First-principles data

| compound | space group | case | method | remark | result |
|---|---|---|---|---|---|
| Zn2CdMgS4 | P3m1, #156 | - | DFT (PBE) | - | unit-cell edge length a 3.973 Å; lattice parameter c 13.06 Å; density 3.679 g/cm^3; average nearest-neighbor distance ⟨dNN⟩ 2.398 Å; smallest first-neighbour distance of magnesium 2.442 Å; longest Mg bond length in the first coordination shell 2.468 Å |
| ordered InAs0.5P0.5 | P3m1, #156 | ε_biax = +2% in the (0001) plane, all other strains zero | PET-OMat-S (machine-learned potential) | - | strain-induced change in total energy 8.593 meV/atom; avg. in-plane stress (+ = tension) 2.341 GPa |
| In2GaSb3 | I-4m2 | - | DFT (PBE) | - | atomic volume 34.8 A^3/atom |
| alpha′-Ag3In | Pm-3m | +3% uniaxial strain along [001] | DFT (PBE) | doubtful: the k-mesh, or the interpolation on it, may be too coarse; without LO-TO splitting | ω_max(Γ) 141 cm^-1 |